- Langmuir–Hinshelwood reaction between Al(CH3CH(CH2)CH3)3* and TiF4* giving Al(CH3CH(CH2)CH3)3F* and TiF3* on an Al-terminated γ-TiAl(110) slab: harmonic transition-state theory on optB88-vdW//rev-vdW-DF2 (remark: the same calculation in rev-vdW-DF2 missed its lab check on barriers; a lower path, on which other bonds change too, may exist; a much lower path may exist; further bonds break past the saddle) log10(k_f/s⁻¹) at 200 °C, per site at unit coverages -7.5, log10(k_f/s⁻¹) at 300 °C, per site at unit coverages -3.6, log10(k_f/s⁻¹) at 400 °C, per site at unit coverages -0.9, log10 of the reverse rate constant in s⁻¹ at 300 °C, per site at unit coverages -4.6
- reaction of adsorbed cyclo[C(O)CH2CHCHCHCH2CH2CH] with adsorbed O to adsorbed cyclo[C(O)CH2CHCHCHCHCH2CH] and OH on Cu(111): harmonic transition-state theory on rev-vdW-DF2 (remark: this method missed its lab check on barriers) log10(k_f/s⁻¹) at 200 °C, per site at unit coverages 8.9, log10(k_f/s⁻¹) at 300 °C, per site at unit coverages 9.6, log10(k_f/s⁻¹) at 400 °C, per site at unit coverages 10.1, log10 of the reverse rate constant in s⁻¹ at 300 °C, per site at unit coverages 5.9